Simulation summary

TiV2 in P63/mmc; r2SCAN; interband ε2 (0.5 eV): 100; interband ε2 (0.75 eV): 63; interband ε2 (1 eV): 51; interband ε2 (1.25 eV): 41; interband ε2 (1.5 eV): 39; interband ε2 (2 eV): 31
monoclinic RhSnSb in #14; r2SCAN; interband ε2 (0.5 eV): 41; interband ε2 (0.75 eV): 24; interband ε2 (1 eV): 13; interband ε2 (1.25 eV): 9.3; interband ε2 (1.5 eV): 11; interband ε2 (2 eV): 18
hexagonal Hf3Pd2PtAl3 in #174; r2SCAN; interband ε2 (3 eV): 14; interband ε2 (5 eV): 11
tetragonal Ba3Cu in #123; r2SCAN; interband ε2 (3 eV): 5.5; interband ε2 (5 eV): 3.0
hexagonal Ag3Sn in #187; r2SCAN; interband ε2 (0.5 eV): 55; interband ε2 (0.75 eV): 18; interband ε2 (1 eV): 16; interband ε2 (1.25 eV): 27; interband ε2 (1.5 eV): 13; interband ε2 (2 eV): 8.0
tetragonal TiV5Mo4 in #123; r2SCAN; interband ε2 (0.5 eV): 127; interband ε2 (0.75 eV): 74; interband ε2 (1 eV): 51; interband ε2 (1.25 eV): 32; interband ε2 (1.5 eV): 27; interband ε2 (2 eV): 26
MnCuSb in F-43m; r2SCAN; interband ε2 (3 eV): 20; interband ε2 (5 eV): 9.2
tetragonal Ti2RhAu in #123; r2SCAN; interband ε2 (0.5 eV): 103; interband ε2 (0.75 eV): 65; interband ε2 (1 eV): 45; interband ε2 (1.25 eV): 32; interband ε2 (1.5 eV): 27; interband ε2 (2 eV): 15
beta-V2H in #12; r2SCAN; interband ε2 (3 eV): 22; interband ε2 (5 eV): 7.6
hexagonal Y3Mg3RhGa2 in #189; r2SCAN; interband ε2 (3 eV): 9.0; interband ε2 (5 eV): 6.5
orthorhombic HfPtGe in #62; r2SCAN; interband ε2 (3 eV): 18; interband ε2 (5 eV): 11
TiCuGeAs in P4/nmm; r2SCAN; interband ε2 (0.5 eV): 53; interband ε2 (0.75 eV): 33; interband ε2 (1 eV): 31; interband ε2 (1.25 eV): 30; interband ε2 (1.5 eV): 29; interband ε2 (2 eV): 20
tetragonal La3MgIn12 in #123; r2SCAN; interband ε2 (0.5 eV): 80; interband ε2 (0.75 eV): 88; interband ε2 (1 eV): 72; interband ε2 (1.25 eV): 53; interband ε2 (1.5 eV): 40; interband ε2 (2 eV): 22
CaIn6Ga2 in C2/m; r2SCAN; interband ε2 (0.5 eV): 169; interband ε2 (0.75 eV): 97; interband ε2 (1 eV): 79; interband ε2 (1.25 eV): 58; interband ε2 (1.5 eV): 45; interband ε2 (2 eV): 22
tetragonal Sc5Ru4Al in #123; r2SCAN; interband ε2 (3 eV): 15; interband ε2 (5 eV): 11
cubic MnCoIrGa in #216; r2SCAN; interband ε2 (0.5 eV): 30; interband ε2 (0.75 eV): 23; interband ε2 (1 eV): 17; interband ε2 (1.25 eV): 20; interband ε2 (1.5 eV): 18; interband ε2 (2 eV): 23
monoclinic ScZrAg in #12; r2SCAN; interband ε2 (0.5 eV): 59; interband ε2 (0.75 eV): 50; interband ε2 (1 eV): 43; interband ε2 (1.25 eV): 36; interband ε2 (1.5 eV): 33; interband ε2 (2 eV): 22
trigonal GeSiSe3 in #162; r²SCAN+rVV10; interband ε2 (3 eV): 6.6; interband ε2 (5 eV): 12
Cu2GeTeSe2 in Imm2; r2SCAN; interband ε2 (3 eV): 9.8; interband ε2 (5 eV): 6.8
tetragonal SrNiIrB2 in #119; r2SCAN; interband ε2 (0.5 eV): 24; interband ε2 (0.75 eV): 27; interband ε2 (1 eV): 18; interband ε2 (1.25 eV): 14; interband ε2 (1.5 eV): 15; interband ε2 (2 eV): 15
orthorhombic CaAgSn2 in #63; r2SCAN; interband ε2 (0.5 eV): 20; interband ε2 (0.75 eV): 13; interband ε2 (1 eV): 20; interband ε2 (1.25 eV): 20; interband ε2 (1.5 eV): 15; interband ε2 (2 eV): 14
trigonal Ga7Al2 in #162; r2SCAN; interband ε2 (0.5 eV): 239; interband ε2 (0.75 eV): 151; interband ε2 (1 eV): 98; interband ε2 (1.25 eV): 49; interband ε2 (1.5 eV): 31; interband ε2 (2 eV): 13
tetragonal SrCa2LaPt in #123; r2SCAN; interband ε2 (3 eV): 5.6; interband ε2 (5 eV): 3.5
HfRh5Al4 in P4/mmm; r2SCAN; interband ε2 (0.5 eV): 36; interband ε2 (0.75 eV): 24; interband ε2 (1 eV): 24; interband ε2 (1.25 eV): 31; interband ε2 (1.5 eV): 26; interband ε2 (2 eV): 16
tetragonal Y4CoB14 in #128; r2SCAN; interband ε2 (3 eV): 8.5; interband ε2 (5 eV): 7.7
monoclinic La2PdCu in #11; r2SCAN; interband ε2 (3 eV): 11; interband ε2 (5 eV): 6.4
monoclinic TaNi2Se2S in #11; r²SCAN+rVV10; interband ε2 (0.5 eV): 22; interband ε2 (0.75 eV): 14; interband ε2 (1 eV): 6.5; interband ε2 (1.25 eV): 6.8; interband ε2 (1.5 eV): 6.3; interband ε2 (2 eV): 10
orthorhombic Sc2Ir in #62; r2SCAN; interband ε2 (3 eV): 14; interband ε2 (5 eV): 9.6
tetragonal Ba5Ge3 in #130; r2SCAN; interband ε2 (0.5 eV): 12; interband ε2 (0.75 eV): 9.9; interband ε2 (1 eV): 13; interband ε2 (1.25 eV): 12; interband ε2 (1.5 eV): 12; interband ε2 (2 eV): 15
Ce2Rh6P in Fm-3m; r2SCAN; interband ε2 (3 eV): 21; interband ε2 (5 eV): 13
rock-salt EuSe in Fm-3m; r²SCAN+rVV10; interband ε2 (3 eV): 1.8; interband ε2 (5 eV): 5.2
tetragonal CaY2Mg in #123; r2SCAN; interband ε2 (0.5 eV): 74; interband ε2 (0.75 eV): 46; interband ε2 (1 eV): 31; interband ε2 (1.25 eV): 25; interband ε2 (1.5 eV): 21; interband ε2 (2 eV): 13